{"compound": "P63mc Ru7B3(0001) on Fm-3m Rb2SnCl6(111)", "method": "r2SCAN+rVV10", "minimum interfacial distance [Å]": 2.33, "interface dipole [eV]": -0.186}
{"compound": "Gd3MgO", "space_group": "Pm-3m, no. 221", "method": "DFT (r2SCAN)", "maximum local magnetic moment [μB]": 7.08, "spontaneous magnetization [T]": 0.00, "abs((N_↑ − N_↓)/(N_↑ + N_↓)) at EF [%]": 0.00, "energy change from FM to the most stable non-FM ordering [meV per magnetic atom]": -16}
{"compound": "Li2Se (110) deposited on tetragonal PbTiO3 (100)", "method": "r2SCAN+rVV10", "ideal work of separation (W_sep) [J m⁻²]": 0.985, "minimum interfacial distance [Å]": 2.07, "interface dipole [eV]": 0.899}
{"compound": "Cmcm ZrSi2(010) on Fm-3m SrO(100), fit 2", "method": "r2SCAN+rVV10", "remark": "this method failed a lab check: work of separation", "ideal work of separation (W_sep) [J m⁻²]": 1.04}
{"compound": "ErReB4(211) surface", "space_group": "Pbam, no. 55", "method": "DFT (r2SCAN)", "surface energy [J m⁻²]": 2.37}
{"compound": "α-W (100) deposited on YB4 (001)", "method": "r2SCAN+rVV10", "ideal work of separation (W_sep) [J m⁻²]": 5.97, "minimum interfacial distance [Å]": 2.17, "contact potential difference Φ(W) − Φ(YB4) [eV]": -0.355}
{"compound": "Ni3Sn4 (001) deposited on NaCl (100), lattice match 2", "method": "r2SCAN+rVV10", "remark": "this method failed a lab check: work of separation", "ideal work of separation (W_sep) [J m⁻²]": 0.306}
{"compound": "Co2FeAl (100) deposited on SrTiO3 (100), lattice match 2", "method": "r2SCAN+rVV10", "minimum interfacial distance [Å]": 1.89, "interface dipole [eV]": -0.268}
{"compound": "SrF2 (111) deposited on Ge (111)", "method": "r2SCAN+rVV10", "ideal work of separation (W_sep) [J m⁻²]": 0.361, "minimum interfacial distance [Å]": 3.35, "interface dipole [eV]": -0.0656}
{"compound": "Co (0001) on a CaO (001) substrate", "method": "r2SCAN+rVV10 with HSE06 band edges", "Schottky barrier Φn [eV]": 2.60}
{"compound": "NaBr (100) deposited on cubic GaN (110)", "method": "r2SCAN+rVV10", "ideal work of separation (W_sep) [J m⁻²]": 0.377, "minimum interfacial distance [Å]": 2.50, "interface dipole [eV]": -0.557}
{"compound": "Fm-3m ZrC(100) on Pm-3m LuMg(100)", "method": "r2SCAN+rVV10", "ideal work of separation (W_sep) [J m⁻²]": 2.39, "minimum interfacial distance [Å]": 2.34, "contact potential difference Φ(ZrC) − Φ(LuMg) [eV]": 0.690}
{"compound": "Ti5Si3 (10-10) deposited on ZrS3 (001)", "method": "r2SCAN+rVV10", "minimum interfacial distance [Å]": 2.34, "interface dipole [eV]": -0.963}
{"compound": "In0.9375Ga0.0625As/AlSb on In0.75Al0.25As(001)", "method": "HSE06+SOC", "conduction-band offset (AlSb minus In0.9375Ga0.0625As) [eV]": 1.21, "valence-band offset (In0.9375Ga0.0625As minus AlSb) [eV]": -0.301, "theoretical band gap of In0.9375Ga0.0625As [eV]": 0.333, "theoretical band gap of AlSb [eV]": 1.24}
{"compound": "Cd0.625Zn0.375Se–Mg0.5Zn0.5Se heterointerface, strained to Mg0.5Zn0.5Se (001)", "method": "HSE06+SOC", "conduction-band offset (Mg0.5Zn0.5Se minus Cd0.625Zn0.375Se) [eV]": 0.793, "valence-band offset (Cd0.625Zn0.375Se minus Mg0.5Zn0.5Se) [eV]": 0.479, "theoretical band gap of Cd0.625Zn0.375Se [eV]": 1.59, "theoretical band gap of Mg0.5Zn0.5Se [eV]": 2.86}
{"compound": "Cu (111) deposited on InF3 (0001)", "method": "r2SCAN+rVV10", "remark": "this method failed a lab check: work of separation", "ideal work of separation (W_sep) [J m⁻²]": 0.717}
{"compound": "Sc3InO", "space_group": "Pm-3m, no. 221", "method": "DFT (r2SCAN)", "total magnetic moment per atom [μ_B/atom]": 0.00}
{"compound": "a-Sc0.7Y0.3O0.91N0.39 on a 4H-SiC substrate", "method": "r2SCAN with hybrid band edges", "remark": "a learned potential made the glass; this method failed a lab check: barrier for electrons", "electron barrier height [eV]": 0.179}
{"compound": "P63/mmc Hf(0001) on P42/nmc ZrO2(101)", "method": "r2SCAN+rVV10 with HSE06 band edges", "remark": "this method failed a lab check: a barrier's change between two metals on one substrate", "Schottky barrier Φn [eV]": 1.03, "Schottky barrier Φp [eV]": 4.66}
{"compound": "SnO2 (100)/Rb2PtS2 (001) junction", "method": "r2SCAN+rVV10 with HSE06 band edges", "valence-band offset (SnO2 minus Rb2PtS2) [eV]": -3.01, "conduction-band offset (SnO2 minus Rb2PtS2) [eV]": -2.57}
{"compound": "KY3ThCoNi2C9", "space_group": "Pc, no. 7", "method": "DFT (r2SCAN)", "ρ_calc [g/cm^3]": 5.62, "E_compound − E_competing phases [meV atom⁻¹]": 125, "cohesive energy of the solid [eV atom⁻¹]": 6.23, "electronic DOS g(EF) [per eV per atom]": 0.24}
{"compound": "Au (100) deposited on cubic NbN (100)", "method": "r2SCAN+rVV10", "ideal work of separation (W_sep) [J m⁻²]": 1.93, "minimum interfacial distance [Å]": 2.55, "contact potential difference Φ(Au) − Φ(NbN) [eV]": 1.91}
{"compound": "Zn (0001) deposited on NbRh3 (111), lattice match 2", "method": "r2SCAN+rVV10", "ideal work of separation (W_sep) [J m⁻²]": 3.20, "minimum interfacial distance [Å]": 2.44, "contact potential difference Φ(Zn) − Φ(NbRh3) [eV]": -0.813}
{"compound": "ZrSe2 (0001) deposited on Bi2Te3 (0001)", "method": "r2SCAN+rVV10", "ideal work of separation (W_sep) [J m⁻²]": 0.243, "minimum interfacial distance [Å]": 3.58, "interface dipole [eV]": 0.200}